First-principles data

| Compound | Space group | System | Theory | Result |
|---|---|---|---|---|
| Pb₇Sn₈NbTe₁₆ | Cm | (1 1 0) surface | r²SCAN | surface formation energy 0.32 J/m^2 |
| Au₂Ga | Cmc2₁ | (1 3 0) surface | r²SCAN | surface formation energy 0.68 J/m^2 |
| SrPdSn₃ | I4mm | (1 1 2) surface, sites: 1 | RPA, on RPBE's structures | RPA adsorption energy of H 0.17 eV; CO adsorption energy (RPA) -0.38 eV; RPA adsorption energy of H relative to that of CO 0.55 eV |
| Ta3Rh | Pm-3n | (111) surface | r²SCAN | workfunction 3.89 eV |